DFT results

ordered Mo<sub>0.25</sub>W<sub>0.75</sub>Pt in Fmm2; r2SCAN; enthalpy of formation: -0.3 eV atom⁻¹
ordered In<sub>0.8</sub>Ga<sub>0.2</sub>As in I4/m; PET-MAD-S 1.6 (machine-learned potential); Hill-averaged shear modulus G<sub>H</sub>: 34.09 GPa; E<sub>Hill</sub>: 87.18 GPa; elastic stiffness c11: 126.1 GPa; elastic stiffness c12: 41.13 GPa; elastic stiffness c13: 29.05 GPa; elastic stiffness c33: 140.4 GPa
Mo<sub>2</sub>NdO<sub>8</sub>Tl in P4/nnc; MS-PBEl (remark: doubtful: it includes the strain energy of another functional's geometry); enthalpy of formation: -2.2 eV atom⁻¹
CdP<sub>2</sub>Rb<sub>4</sub> in R-3m; HSE06; calculated maximum bandgap in the neighbourhood of the Fermi energy: 1.294 eV; calculated gap between the highest occupied and lowest unoccupied levels: 1.294 eV
B<sub>2</sub>BaRh<sub>2</sub> in I4/mmm, (101)-oriented surface, 11.0 Å thick film; PBEsol; specific surface energy: 1.6 J/m²
Cu5In in P-62m, (10-10) surface, 7.9 Å film; HISS; calculated energy band gap: 0.0 eV
In<sub>3</sub>Se<sub>4</sub> in R-3m, substitutional Cu on the In site (6-fold site), 1 of 12 replaced; r2SCAN (remark: doubtful: it includes the strain energy of another functional's geometry); substitutional energy: 0.5 eV
HfMnRhTi in P4mm; PET-OMat-S (machine-learned potential); volume per atom: 15 Å³ per atom